Calculated properties

| Formula | Space group | System | Method | Remark | Formation energy per atom [eV/atom] |
|---|---|---|---|---|---|
| chalcopyrite MgSiN2 | - | - | PBE | - | -1.16 |
| rhombohedral AgNaClBr | R3m | - | PBE | doubtful: it includes the strain energy of another functional's geometry | -1.05 |
| SnGeBi2Sb2Se8 | - | sheet | r2SCAN | doubtful: it includes the strain energy of another functional's geometry | -0.29 |
| orthorhombic GaIn2AlTe4 | I222 | - | LDA | - | -0.15 |